Calculated properties

Calculations on the reactant complex of the gas-phase oxygen transfer Rh(EtCp) + N2O → RhO(EtCp) + N2 (triplet) with PBE0-D3(BJ)//ωB97X-D3(BJ) (remark: not checked against measurements) yield an enthalpy at 298 K with respect to the infinitely separated reactants of -83.4 kJ/mol.

With r2SCAN+rVV10, we obtain for the band of the symmetric Pt-C stretch of CH3 bonded to Pt (one mode per cell) at the reacting site after the step Pt(MeCp)Me3 → C9H15Pt* + H* (Pt(MeCp)Me3 dissociates at a C-H bond of the ring's methyl) on bare Ir(111) (1.0 nm² cell) (remark: the product may have lower forms) an average interatomic distance in the bonds that stretch of 2.043 Å and a Cartesian harmonic force constant k coupling the two atoms along their bond of 10.9 eV/Å².